Simulation summary

At the BLYP level, a neutral Al vacancy (site 5 of 6) in Ir3RhAl6 (P3m1) (30-atom cell, from the pure elements) (remark: doubtful: it includes the strain energy of another functional's geometry) shows a ΔEf of 2.25 eV.

According to r²SCAN+rVV10, a neutral Ga-site vacancy (site 2 of 4) in Ga4Se3S (Pmc21) (32-atom supercell, referenced to the pure elements) has a ΔEf of 2.60 eV.

According to r2SCAN, a neutral Y-site vacancy in YPt5As (P4/mmm) (28-atom supercell, referenced to the pure elements) has a ΔEf of 5.52 eV.

According to optB86b-vdW, a neutral Al antisite on the Sb site (next to 1 Al and 3 In) in InAl2PSb2 (P3m1) (54-atom supercell, referenced to the pure elements) (remark: doubtful: it includes the strain energy of another functional's geometry) has a ΔEf of 0.87 eV.

According to TM, a neutral Pd antisite on the La site in La2RuPd (Fm-3m) (32-atom supercell, referenced to the pure elements) (remark: doubtful: it includes the strain energy of another functional's geometry) has a ΔEf of 1.91 eV.

At the HSE06 level, a neutral Al-site vacancy in MgLaCoAl2 (P4/mmm) (30-atom supercell, referenced to the pure elements) (remark: doubtful: it includes the strain energy of another functional's geometry) shows a ΔEf of 3.10 eV.

According to HSE06, neutral interstitial O in CaSb3 (C2/m) (32-atom supercell, Sb-rich conditions) (remark: doubtful: it includes the strain energy of another functional's geometry) has a ΔEf of -2.77 eV.

At the mBEEF level, a neutral Cd-site vacancy in a sheet of CdI2 (36-atom supercell, I-rich conditions) (remark: doubtful: it includes the strain energy of another functional's geometry) shows a ΔEf of 1.63 eV.

According to r2SCAN, a neutral Ir antisite on the Na site in NaRaIrH6 (F-43m) (36-atom supercell, referenced to the pure elements) (remark: doubtful: the run may have ended in a false, metastable or unconverged electronic or spin state) has a ΔEf of 7.28 eV.

According to r2SCAN, a neutral N-site vacancy (site 2 of 8) in YInAl6N8 (Pm) (32-atom supercell, referenced to the pure elements) has a ΔEf of 5.72 eV.

At the LAK level, neutral interstitial Li in SrCaSiO4 (P21/m) (28-atom supercell, referenced to the pure elements) (remark: doubtful: it includes the strain energy of another functional's geometry) shows a ΔEf of 1.67 eV.

According to r2SCAN, a neutral Cu-site vacancy in PdCu2 (I4/mmm) (27-atom supercell, Pd-rich conditions) has a ΔEf of 0.93 eV.